{"compound": "A-type La2O3", "system": "complex of the La vacancy and N replacing O (V_La–N_O), charge +1, spin 1/2, on the O site with 4 La at a mean 2.39 Å, about C1 symmetry, nucleus: La with 7 O at 2.30 to 2.78 Å, 3.73 Å from the atom with the most spin", "method": "r2SCAN on HSE06 geometries", "remark": "the isotropic part lacks core polarization", "¹³⁹La Fermi contact hyperfine coupling [MHz]": 22.4, "anisotropic ¹³⁹La hyperfine coupling constant b (A∥ = a + 2b) [MHz]": 2.53}